Simulation summary

Calculations on monoclinic ordered Sn0.5Ge0.5 (C2/m, No. 12) (under biaxial strain of +0.75% in the (001) plane) with optB86b-vdW yield a density of states at the Fermi level of 0.524 states/eV per atom, an energy relative to the unstrained cell of 0.849 meV/atom and a mean in-plane stress, positive in tension of 0.815 GPa.
With LDA, we obtain for trigonal TiSeTe (P-3m1, No. 164) ((0001) plane strained biaxially by +2%, remaining dimensions unchanged) (remark: doubtful) a density of states within about 0.2 eV of the Fermi level of 0.516 states/eV per atom.